Simulation summary

* B2 ScCd in Pm-3m, No. 221, (110) slab, 9.9 Å film: GGA-PBE E_vac − EF 3.8 eV